| Compound | Functional | Remark | Zr-s fraction of the projected DOS at the Fermi energy [%] | Zr p-state weight in the summed PDOS at EF [%] | Zr d contribution to the projected density of states at the Fermi level [%] | Al-s fraction of the projected DOS at the Fermi energy [%] | Al p-state weight in the summed PDOS at EF [%] |
|---|---|---|---|---|---|---|---|
| L12 AlZr3 | DFT-r2SCAN | not checked against measurements | 5 | 4 | 82 | 1 | 7 |